Compound  Symmetry  Case  Functional  Remark  Result
HfO2  Pca21  C on O's site next to Si on Hf's site, charge +2, at a 4-fold site of O, C1 symmetry, local vibrational mode: the 3rd highest of 3, shared by the defect's C and Si  HSE06 at r2SCAN's lattice  its lab check passed, but had no case like this; the structure may be metastable in r2SCAN  vibrational wavenumber in the harmonic approximation using a cell with 96 sites and a single k point 864 cm^-1
α-cristobalite SiO2(101) with 4.9 single silanols per nm²  -  band of the O-H stretch of weakly hydrogen-bonded OH bonded to Si (one mode per cell) at the reacting site after the step O-Mo(NMe2)3* → O-MoH(NMe2)2* + MeN=CH2 (earlier: Mo(NMe2)4 binds at O-H and loses NMe2 as HNMe2), 1.6 nm² cell  rev-vdW-DF2  such values missed their lab check in r2SCAN+rVV10; the product may have lower forms  harmonic frequency 3107 cm^-1
bare ruthenium (0001) substrate  -  band of the scissor of CH2 bonded to N and Ru (mixed with the umbrella of CH3 bonded to N; one mode per cell) at the reacting site after the step NMe2* → MeN=CH2* + H* (earlier: NMe2 is adsorbed alone), cell covering 1.0 square nanometres  rev-vdW-DF2  such values missed their lab check in r2SCAN+rVV10; the product may have lower forms  harmonic frequency 1399 cm^-1
Ge(100)-(2×1), with one OH and one H on each dimer, and every OH on the same side of the row  -  band of the Ge-O stretch of OH bonded to Ge (2 modes per cell) at the reacting site after the step O-H* + Hf(NEtMe)4 → O-Hf(NEtMe)3* + HNEtMe, 1.3 nm² cell  r2SCAN+rVV10  the product may have lower forms  harmonic vibrational frequency (intensity-weighted average) 663 cm^-1; harmonic wavenumber after deuteration (H → D) 653 cm^-1
zinc-blende GaP  F-43m  N on P's site next to Te on P's site, charge +1, Cs symmetry, local vibrational mode: the highest of 3, mainly a stretch of Ga-N  PBEsol at r2SCAN's lattice  -  vibrational wavenumber in the harmonic approximation using a cell with 64 sites and a single k point 497 cm^-1
bare Rh(111)  -  band of the Rh-N stretch of NH2 bonded to N and Rh (mixed with the skeletal bend at NH bonded to N and two Rh; one mode per cell) at the reacting site after the step N2H4 → NHNH2* + H* (N2H4 dissociates at a bond to H), 1.0 nm² cell  rev-vdW-DF2  such values missed their lab check in r2SCAN+rVV10; the product may have lower forms  harmonic frequency 403 cm^-1
Si0.5Ge0.5(100) with OH bonded to each dimer's Si and H bonded to its Ge, alternating from side to side along the dimer row  -  gain peak (mostly the O-H stretch of hydrogen-bonded OH bonded to Si; the lower in wavenumber of 2 such) in the infrared difference spectrum (after less before, reacting groups only, field normal to the surface, 20 cm-1 line width) of the step O-H* + MoO2Cl2 → O-MoO2Cl* + HCl, cell covering 1.2 square nanometres  r2SCAN+rVV10  one random arrangement of the alloy; the product may have lower forms  harmonic frequency 3671 cm^-1
theta-Al2O3  -  defect pair of Hf replacing Al and a H interstitial, charge 0, Cs symmetry, local vibrational mode: the 2nd highest of 3  RPBE at r2SCAN's lattice  -  vibrational wavenumber in the harmonic approximation using a cell with 100 sites and a single k point 1473 cm^-1
Mo(110), with half a layer of O in threefold hollows (2×1)  -  band of the symmetric Mo-N stretch of NH bonded to two Mo and N (mixed with the skeletal bend at NH bonded to two Mo and N; one mode per cell) at the reacting site after the step N2H4 → NHNH2* + H* (N2H4 dissociates at a bond to H), 1.1 nm² cell  r2SCAN+rVV10  such values missed their lab check in r2SCAN+rVV10; the product may have lower forms  harmonic frequency 533 cm^-1; harmonic wavenumber after deuteration (H → D) 498 cm^-1
β-Si3N4(0001) (NH2: 6.0 nm⁻², NH: 6.0 nm⁻²)  -  band of the wag of NH2 bonded to Hf and Si (the 3rd highest in wavenumber of 3 such; one mode per cell) at the reacting site before the step N-HfCl3* + N2H4 → N-HfCl2(NHNH2)* + HCl (earlier: HfCl4 binds at N-H and loses Cl as HCl), cell covering 1.5 square nanometres  r2SCAN+rVV10  such values missed their lab check in r2SCAN+rVV10; less sure, as it couples to atoms that were held  harmonic frequency 741 cm^-1; harmonic wavenumber after deuteration (H → D) 568 cm^-1
zircon-type ZrSiO4  -  defect pair of P replacing Si and a Zr monovacancy, charge -1, C1 symmetry, local vibrational mode: the highest of 3 found about its light atoms, mainly a stretch of O-P  DFT (r2SCAN)  its lab check passed, but had no case like this  harmonic vibrational frequency 1183 cm^-1; ω_harm (¹⁶O→¹⁸O, one O at 1.50 Å from defect P) 1152 cm^-1
clean Si(001)-2×1  -  band of the antisymmetric Sn-H stretch of SnH3 bonded to Ge (one mode per cell) at the reacting site after the step SnH4(g) → SnH3* + H* (at neighbouring atoms of two dimers in one row (bare Ge and bare Ge)), 2.4 nm² cell  rev-vdW-DF2  the product may have lower forms  harmonic frequency 1858 cm^-1